Simulation summary

Fr2BiCuCl6 (Fm-3m, cubic) by r²SCAN+rVV10 shifted to the HSE06 gap -> direct absorption at 589 nm 0.00 per μm, efficiency of an ideal solar cell 0.5 μm thick by direct absorption 1.9 %
Cs2TlAlH6 (Fm-3m, cubic) by r²SCAN shifted to the HSE06 gap+SOC -> direct absorption at 589 nm 1.7 per μm, efficiency of an ideal solar cell 0.5 μm thick by direct absorption 15.4 %
pyrochlore neodymium ruthenate by r²SCAN shifted to the HSE06 gap -> direct absorption at 589 nm 16 per μm, efficiency of an ideal solar cell 0.5 μm thick by direct absorption 23.2 %
WFeGe (F-43m, cubic) by r²SCAN shifted to the HSE06 gap -> direct absorption at 589 nm 7.4 per μm, efficiency of an ideal solar cell 0.5 μm thick by direct absorption 8.9 %
Ba2ZnRhO6 (Fm-3m, cubic) by r²SCAN shifted to the HSE06 gap -> direct absorption at 589 nm 27 per μm, efficiency of an ideal solar cell 0.5 μm thick by direct absorption 25.5 %
Sr4Bi6O19 (I23) by r²SCAN shifted to the HSE06 gap -> direct absorption at 589 nm 0.36 per μm, efficiency of an ideal solar cell 0.5 μm thick by direct absorption 12.2 %
LiRa4Bi3O12 (Im-3m) by r²SCAN shifted to the HSE06 gap -> direct absorption at 589 nm 0.88 per μm, efficiency of an ideal solar cell 0.5 μm thick by direct absorption 17.2 %
strontium polonide (SrPo) (Fm-3m, cubic) by r²SCAN+rVV10 shifted to the HSE06 gap -> direct absorption at 589 nm 0.00 per μm, efficiency of an ideal solar cell 0.5 μm thick by direct absorption 11.6 %